{"formula": "Mg-Rh-Zn compound MgRhZn", "sg": "I4mm", "xc": "DFT (LDA)", "density of states within about 0.4 eV of the Fermi level [states/eV per atom]": 0.301}
{"formula": "Hf2 N2 O1", "sg": "I4/mmm", "xc": "DFT-r2SCAN", "volume [Å³/atom]": 17.1}
{"formula": "titanium molybdenum antimonide (Ti₂MoSb)", "sg": "P4/mmm", "xc": "DFT-r2SCAN", "density of states within about 0.4 eV of the Fermi level [states/eV per atom]": 0.658}
{"formula": "lead cadmium sulfide (Pb₃CdS₄)", "sg": "Pm-3m", "xc": "DFT-PBEsol", "volume [Å³/atom]": 24.3}